First-principles data

Crystal	Symmetry	System	Theory	Result
orthorhombic InOF	Fddd	(011) slab, top layer half a layer of F, then O	DFT-r2SCAN	perpendicular relaxation of the outermost fluorine atoms away from the slab's central plane -0.24 angstrom
orthorhombic VP₂O₇	Fdd2	(100) slab, top layer O, then P	r2SCAN+U	perpendicular relaxation of the outermost oxygen atoms away from the slab's central plane 0.02 angstrom
VPt8	I4/mmm	(301) surface, ending in VPt8 over VPt8	DFT-r2SCAN	perpendicular relaxation of the outermost vanadium atoms away from the slab's central plane -0.20 angstrom
orthorhombic PtNi₃	Pmmm	(010) slab, top layer half a layer of Ni, then NiPt	DFT-r2SCAN	perpendicular relaxation of the outermost nickel atoms away from the slab's central plane -0.15 angstrom
tetragonal SnLi₂F₆	P4₂/mnm	(101) slab, top layer F, then Li	DFT-r2SCAN	perpendicular relaxation of the outermost fluorine atoms away from the slab's central plane -0.01 angstrom
triclinic ZnBaP₂O₇	P-1	(001) slab, top layer BaO, then 2 O	DFT-r2SCAN	perpendicular relaxation of the outermost oxygen atoms away from the slab's central plane 0.13 angstrom; perpendicular relaxation of the outermost barium atoms away from the slab's central plane -0.48 angstrom
monoclinic TiGeTe₆	C2/m	(20-1) slab, top layer Te, then Te and Te	r2SCAN+rVV10	perpendicular relaxation of the outermost tellurium atoms away from the slab's central plane 0.03 angstrom
orthorhombic ordered Hg₀.₂₅Zn₀.₇₅S	Pmn2₁	(110) slab, top layer S, then Zn and S	DFT-r2SCAN	perpendicular relaxation of the outermost sulfur atoms away from the slab's central plane 0.08 angstrom
CsB9H14	P-1	(010) surface, ending in H over BH2	DFT-r2SCAN	perpendicular relaxation of the outermost hydrogen atoms away from the slab's central plane 0.05 angstrom
tetragonal TiCu₄Se₄	I-42m	(001) slab, top layer half a layer of Cu, then 2 Se	DFT-r2SCAN	perpendicular relaxation of the outermost copper atoms away from the slab's central plane -0.26 angstrom
monoclinic Gd₃CI₃	P2₁/m	(001) slab, top layer 2 I, then Gd	r2SCAN+rVV10	perpendicular relaxation of the outermost iodine atoms away from the slab's central plane 0.05 angstrom
perovskite MoCaO₃	-	(001) slab, top layer 2 O, then O	DFT-r2SCAN	perpendicular relaxation of the outermost oxygen atoms away from the slab's central plane -0.19 angstrom
YAg2CuF8	P-1	(011) surface, ending in half a plane of Cu over F	DFT-r2SCAN	perpendicular relaxation of the outermost copper atoms away from the slab's central plane -0.61 angstrom
Sc2AsSe	P63/mmc	(10-10) surface, ending in Se (out of Sc2Se) over 2 Sc (out of Sc2Se) and 2 As	DFT-r2SCAN	perpendicular relaxation of the outermost selenium atoms away from the slab's central plane -0.15 angstrom
cubic InSr₃O	Pm-3m	(111) slab, top layer half a layer of O, then Sr₃In	r2SCAN+rVV10	perpendicular relaxation of the outermost oxygen atoms away from the slab's central plane -0.56 angstrom
tetragonal AgKSe	P4/nmm	(110) slab, top layer half a layer of Ag, then KSe	r2SCAN+rVV10	perpendicular relaxation of the outermost silver atoms away from the slab's central plane -0.84 angstrom
orthorhombic GaAgSe₂	Pmn2₁	(110) slab, top layer Ga (out of GaSe), then Se (out of GaSe) and Se	r2SCAN+rVV10	perpendicular relaxation of the outermost gallium atoms away from the slab's central plane -1.97 angstrom
RuSi2	Cmce	(100) surface, ending in Ru over 4 Si	DFT-r2SCAN	perpendicular relaxation of the outermost ruthenium atoms away from the slab's central plane -0.12 angstrom
RhSbS	P213	(110) surface, ending in S over Rh	DFT-r2SCAN	perpendicular relaxation of the outermost sulfur atoms away from the slab's central plane -0.09 angstrom
hexagonal InZnGd	P6₃/mmc	(10-12) slab, top layer ZnIn, then 2 Gd	DFT-r2SCAN	perpendicular relaxation of the outermost zinc atoms away from the slab's central plane -0.41 angstrom; perpendicular relaxation of the outermost indium atoms away from the slab's central plane -0.12 angstrom
orthorhombic InYBa₂Se₅	Cmc2₁	(100) slab, top layer half a layer of InYBa2Se5, then InYBa2Se5	r2SCAN+rVV10	perpendicular relaxation of the outermost indium atoms away from the slab's central plane -0.29 angstrom; perpendicular relaxation of the outermost yttrium atoms away from the slab's central plane -0.53 angstrom; perpendicular relaxation of the outermost barium atoms away from the slab's central plane -0.13 angstrom
orthorhombic Fe₃O₄	Imma	(011) slab, top layer half a layer of Fe, then Fe and 4 O	DFT-r2SCAN	perpendicular relaxation of the outermost iron atoms away from the slab's central plane -0.31 angstrom
Y2MgFeC	P4/mmm	(110) surface, ending in half a plane of Y over MgFeC	DFT-r2SCAN	perpendicular relaxation of the outermost yttrium atoms away from the slab's central plane 0.03 angstrom
FeAlF5	Immm	(010) surface, ending in F over FeAlF3	r2SCAN+U	perpendicular relaxation of the outermost fluorine atoms away from the slab's central plane -0.04 angstrom